DFT results

Positive charge carriers (holes) in Sr2ZnSbP in Cmc21 was studied in r²SCAN with spin–orbit coupling (remark: The undoped crystal's own electrons and holes change the coefficient by 10 μV/K or more up to 10¹⁸ per cm³ at 600 K and up to 10¹⁹ at 900 K, and the second set's often at heavier doping and lower temperature too. Those values hang on the gap, and on giving electrons and holes the same relaxation time. r2SCAN usually makes a gap too narrow. HSE06 gives these bands a gap of 0.62 eV), where its 900 K Seebeck coefficient when doped to 1e+18 carriers per cubic centimeter equals 115 μV/K, its 900 K Seebeck coefficient when doped to 1e+19 carriers per cubic centimeter equals 213 μV/K and its 900 K Seebeck coefficient when doped to 1e+20 carriers per cubic centimeter equals 137 μV/K.
SrCaCoN2 in C2/m (temperature: 300 K) was studied in r²SCAN, where its 50% thermal conductivity accumulation frequency at 100 nm grain size equals 73 cm⁻¹ and its 90% thermal conductivity accumulation frequency at 100 nm grain size equals 147 cm⁻¹.